First-principles data

According to WC, the (110) surface of Ti2WRu in P4/mmm (10.9 Å film) has a calculated band gap of 0.00 eV.
At the PBEsol level, a neutral Hᵢ center in Pb₃SnSe₄ in I4/mmm (32-atom cell, from the pure elements) (remark: doubtful: it includes the strain energy of another functional's geometry) shows a formation energy of 1.03 eV.
At the r²SCAN level, Ag₅Cu₃(100) in I4mm (9.9 Å film) shows a surface energy of 1.14 J/m2.
According to GAM, the (10-10) surface of Mg2PdGa3 in P63/mmc (13.6 Å film) has a density of states within about 0.2 eV of the Fermi level of 0.267 states/eV per atom.